Calculated properties

BaF2 surface with (111) orientation, reaction Ba* + F* + CH3OH(g) → Ba(OCH3)* + HF(g) at a top Ba atom (originally bonded to 7 F), 1.48 nm² surface cell by r2SCAN+rVV10 (remark: not checked against measurements) => reaction energy of the ligand's uptake 0.91 eV
gaseous WI6, name: tungsten hexaiodide by ωB97M-V//ωB97X-D3(BJ) (remark: not checked against measurements; the neutral has a lower form) => adiabatic ionization energy (the cation is rearranged) 7.05 eV